{"compound": "CaNiSi3", "space_group": "I4mm", "system": "(100) face, 4.0 Å thick layer", "method": "r²SCAN", "calculated band gap [eV]": 0.00}
{"compound": "Fe2Co", "space_group": "P-3m1", "system": "(10-10) face, 13.7 Å thick layer", "method": "PBEsol", "calculated band gap [eV]": 0.00}
{"compound": "Ta3V3N10", "space_group": "Amm2", "method": "HSE06", "calculated band gap [eV]": 1.35}
{"compound": "CrRh2", "space_group": "Cmcm", "system": "(010) face, 13.7 Å thick layer", "method": "HSE12s", "calculated band gap [eV]": 0.00}
{"compound": "RhPt2Al3", "system": "film with its surfaces parallel to the (110) planes, around 8 angstroms thick, outermost aluminum swapped out for titanium", "method": "r²SCAN", "calculated band gap [eV]": 0.00}
{"compound": "YPdAs", "space_group": "Pnma", "method": "HSE06", "calculated band gap [eV]": 0.00}
{"compound": "CaZnO2", "space_group": "P3_121", "system": "(10-10) face, 6.3 Å thick layer", "method": "HSE06", "calculated band gap [eV]": 3.66}
{"compound": "Nb2CrRu", "space_group": "P4/mmm", "system": "(110) face, 6.6 Å thick layer", "method": "mBEEF", "calculated band gap [eV]": 0.00}
{"compound": "Ag3Al5", "space_group": "Cm", "method": "HSE06", "calculated band gap [eV]": 0.00}
{"compound": "SrAu2SiSe4", "space_group": "I222", "system": "(100) face, 16.4 Å thick layer", "method": "HSE06", "calculated band gap [eV]": 2.03}
{"compound": "Cu2HgSiSeTe3", "space_group": "Cm", "system": "(010) face, 4.3 Å thick layer", "method": "HSEsol", "remark": "doubtful: the cells may differ in a second way, such as a distortion that only some of them made, so their differences needn't come from the stated change", "calculated band gap [eV]": 1.44}
{"compound": "SrI2", "space_group": "R-3m", "system": "sheet, 3 layers", "method": "HISS", "calculated band gap [eV]": 5.33}